Simulation summary

BEEF-vdW on rev-vdW-DF2 geometries predicts that an ordered monolayer of the carboxylic acid C7HF5O2 (R-COOH → RCOO* + ½ H2, R = pentafluorophenyl) on bare Cu(111) substrate (coverage 3.04 molecules nm⁻², 1 per surface cell) (remark: this kind of calculation missed its lab check; such changes were mostly too negative) has a change in work function on coating of 0.21 eV. rev-vdW-DF2 gives an ordered monolayer of the thiol C12H26S (R-SH → RS* + ½ H2, R = dodecyl) on bare W(110) substrate (coverage 3.54 molecules nm⁻², 1 per surface cell) (remark: this kind of calculation missed its lab check; such changes were mostly too negative) a change in work function on coating of -1.76 eV. rev-vdW-DF2 gives an ordered monolayer of the carboxylic acid C7H6O2 (R-COOH → RCOO* + H*, R = phenyl, H* on a surface anion) on (001) face of bare monoclinic HfO2 (coverage 3.79 molecules nm⁻², 2 per surface cell) (remark: this kind of calculation missed its lab check; such changes were mostly too negative; includes a rearrangement of the surface) a change in work function on coating (the step in the vacuum level, with no band bending) of -2.29 eV. BEEF-vdW on rev-vdW-DF2 geometries predicts that an ordered monolayer of the phosphonic acid C8H19O3P (R-PO(OH)2 → RPO3H* + H*, R = octyl, H* on a surface anion) on pristine α-Al2O3(0001) (coverage 3.41 molecules nm⁻², 2 per surface cell) (remark: this kind of calculation missed its lab check; such changes were mostly too negative; protons moved, so the layer isn't quite the equation's product; includes a rearrangement of the surface) has a change in work function on coating (the step in the vacuum level, with no band bending) of 0.41 eV. rev-vdW-DF2 gives an ordered monolayer of the alcohol C8H18O (R-OH → RO* + ½ H2, R = octyl) on bare Ru(0001) substrate (coverage 4.54 molecules nm⁻², 2 per surface cell) (remark: this kind of calculation missed its lab check; such changes were mostly too negative) a change in work function on coating of -1.71 eV. r²SCAN+rVV10 on rev-vdW-DF2 geometries predicts that an ordered monolayer of the thiol C11H25NS (R-SH → RS* + H*, R = 11-aminoundecyl, H* on a surface anion) on bare Cu2O(111) (3.23 molecules per nm², 1 per cell) (remark: this kind of calculation missed its lab check; such changes were mostly too negative; a non-stoichiometric surface may be more stable; includes a rearrangement of the surface) has a change in work function on coating (the step in the vacuum level, with no band bending) of -1.11 eV.